formula; symmetry; system; experiment; method; result
α-tin tungstate; -; -; SnWO4 (β, cubic, P213): band gap 2.6 eV; QSGW; least direct gap by QSGW 3.02 eV
Ga4HgAs4S; Cm, No. 8; -; -; r2SCAN+rVV10; "shear modulus 39 GPa; Young's modulus 99 GPa"
Rb2CdGeSe4; Fddd; -; -; the study of doping limits (r2SCAN, against HSE06's band edges); "p-type doping limit above the valence-band top 0.42 eV; n-type doping limit below the conduction-band bottom 0.63 eV"
Zr6Sb2N; C2/m; (101) surface; -; DFT (r2SCAN); work function 3.64 eV
L12 ZrPt3; Pm-3m; -; -; DFT (r2SCAN); bulk modulus 242 GPa
NbTaSnO6; Cc, No. 9; -; -; DFT (r2SCAN); energy of formation -2.67 eV per atom
ordered Hg0.2Zn0.8Se; R3m, No. 160; -; -; r2SCAN+rVV10; "shear modulus 25 GPa; Young's modulus 65 GPa"
NpH3CPO5; P-1, No. 2; -; -; r2SCAN+rVV10; "largest atomic moment 0.77 μB; magnetisation 0.00 T; lead of parallel spins over the best other order -1 meV per magnetic atom"